Computed values

Within DFT-r2SCAN, CoZrSc (Cm, No. 8) is found to have a plasma frequency ω$_p$ of 2.08 eV, a r.m.s. Fermi speed of 1.88 ×10⁵ m/s, a ρ·λ of 23.5 ×10⁻¹⁶ Ω m², a plasma frequency along the direction where it is lowest of 1.79 eV, a largest intraband plasma frequency of 2.29 eV and a resistivity scaling figure of merit ρλ for the best axis of 18.3 ×10⁻¹⁶ Ω m². Au$_3$PtTi$_8$ (P4/mmm, No. 123) was studied in DFT-r2SCAN, where its plasma frequency ω$_p$ equals 3.53 eV, its r.m.s. Fermi speed equals 4.29 ×10⁵ m/s, its ρ·λ equals 18.0 ×10⁻¹⁶ Ω m², its plasma frequency along the direction where it is lowest equals 2.07 eV, its largest intraband plasma frequency equals 4.07 eV and its resistivity scaling figure of merit ρλ for the best axis equals 13.8 ×10⁻¹⁶ Ω m². Within r²SCAN+rVV10, spinel CdYb$_2$Se$_4$ is found to have a plasma frequency ω$_p$ of 0.80 eV, a r.m.s. Fermi speed of 1.22 ×10⁵ m/s and a ρ·λ of 116 ×10⁻¹⁶ Ω m². Within DFT-r2SCAN, SrAuGa6 (P4/mmm) is found to have a plasma frequency ω$_p$ of 5.56 eV, a r.m.s. Fermi speed of 8.70 ×10⁵ m/s, a ρ·λ of 15.0 ×10⁻¹⁶ Ω m², a plasma frequency along the direction where it is lowest of 3.68 eV, a largest intraband plasma frequency of 6.30 eV and a resistivity scaling figure of merit ρλ for the best axis of 11.9 ×10⁻¹⁶ Ω m².